How well do first-principles methods describe Mn3B4 (Immm)?

### Formation energy
| source | value | notes |
|---|---|---|
| lab | -236.4 kJ/mol, or -0.35 eV/atom | formation enthalpy, orthorhombic, 298 K |
| BLYP | -0.284 eV/atom | calculated |
| MACE-MPA-0 (machine-learned potential) | -0.488 eV/atom | calculated |
| SevenNet-l3i5 (machine-learned potential) | -0.439 eV/atom | calculated |
| HSE | -0.114 eV/atom | calculated |
| GGA-PBEsol | -0.455 eV/atom | calculated |
| BEEF-vdW, with its ensemble's spread | -0.417 eV/atom | calculated |
| vdW-DF2 | -0.252 eV/atom | calculated |
| DFT-LDA | -0.402 eV/atom | calculated |
| MACE-MPA-0 (a learned potential that was trained on PBE), at its own relaxed structure and not DFT's | -0.453 eV/atom | calculated |
| rev-vdW-DF2 | -0.416 eV/atom | calculated |
| optB88-vdW | -0.376 eV/atom | calculated |
| PBE0 | -0.118 eV/atom | calculated |
| GGA-PBE | -0.401 eV/atom | calculated |
| r²SCAN | -0.393 eV/atom | calculated |

### Density
| source | value | notes |
|---|---|---|
| lab | 6.12 g/cm³ | - |
| lab | 5.98 g/cm³ | orthorhombic, theoretical density |
| lab | 5.99 g/cm³ | X-ray density |
| GGA-PBEsol | 6.388 g/cm³ | calculated |
| GGA-PBE | 6.21 g/cm³ | calculated |
| r²SCAN | 6.07 g/cm³ | calculated |

### Band gap
| source | value | notes |
|---|---|---|
| lab | 0 eV | metallic, no gap |
| PBEsol+DMFT | 0.00 eV | calculated |
| GGA-PBE | 0.00 eV | calculated |
| rMS-RPBEl | 0.00 eV | calculated |
| r²SCAN | 0.00 eV | calculated |
| N12 | 0.00 eV | calculated |
| GGA-PBEsol | 0.00 eV | calculated |
| HISS | 0.00 eV | calculated |
| WC | 0.00 eV | calculated |
| HLE17 | 0.00 eV | calculated |
| HSE | 0.00 eV | calculated |
| rSCAN | 0.00 eV | calculated |
| r2SCAN-L | 0.00 eV | calculated |
| DFT-LDA | 0.00 eV | calculated |
| v2-sregTM | 0.00 eV | calculated |